Calculated properties

* NaGaCr2O8 [C2/m]: r2SCAN meta-GGA phonon cutoff frequency 1067 1/cm, highest LO phonon frequency at Γ 1067 1/cm, mean phonon frequency 410 1/cm, Debye temperature from the first moment of the phonon density of states 787 K, largest gap in the phonon spectrum 308 1/cm, zero-point energy correction 76.3 meV/atom
* LuPdAs [P-62m]: r2SCAN + SOC (remark: The undoped crystal's own electrons and holes change the coefficient by 10 μV/K or more up to 10²⁰ per cm³ at 300 K, up to 10²¹ at 600 K and up to 10²¹ at 900 K, and the second set's often at heavier doping and lower temperature too. Those values, of which some even have their sign reversed, hang on the overlap, and on giving electrons and holes the same relaxation time. r2SCAN can close a real gap. HSE06 gives these bands no gap) intrinsic Seebeck coefficient at room temperature with DOS scattering -3 uV/K, intrinsic Seebeck coefficient at 600 K with DOS scattering 0 uV/K, intrinsic Seebeck coefficient at 900 K with DOS scattering 9 uV/K
* bismuth trisulfide (Bi2S3) [C2/m]: r2SCAN+rVV10 phonon cutoff frequency 296 1/cm
* selenium monosulfide (SeS) [C2]: r2SCAN + SOC Seebeck coefficient at zero doping and T = 900 K -179 uV/K